Simulation summary

Ca3At4I2 (space group No. 2)
functional: r2SCAN+rVV10
remark: doubtful: it includes the strain energy of another functional's geometry
ΔH_mix relative to CaAt2 (P-3m1) and CaI2 (P-3m1): 0.999 meV atom⁻¹